Computed values

Au2InSn2Si3 in Pmma, #51 by DFT (r2SCAN) -> net moment 0.00 μB/atom
CuIn2Ge2N5 in Pmmm, #47 by DFT (r2SCAN) (remark: the magnetic order is undecided) -> net moment 0.00 μB/atom
Be7B2C3 (10-10) surface in P6_3mc, #186 by DFT (r2SCAN) -> surface energy 1.75 J/m2
TiNb3Fe4Al16 in P4/mmm by DFT-PBEsol (remark: the magnetic order is undecided) -> largest atomic moment 0.88 μB, magnetisation 0.13 T, size of the spin polarisation at Fermi level 68 %, lead of parallel spins over the best other order 0.0 meV per magnetic atom
CuMnSbO4 in Imma, #74 by r²SCAN+U -> calculated band gap 0.00 eV
Zr2VAl3 in P6_3/mmc, #194 by DFT (r2SCAN) -> volume 17.9 Å³/atom
Ti2P in Pnnm, #58 by DFT (r2SCAN) -> net moment 0.00 μB/atom
Si2Te in Cmcm, #63 by r²SCAN+rVV10 -> volume 25.9 Å³/atom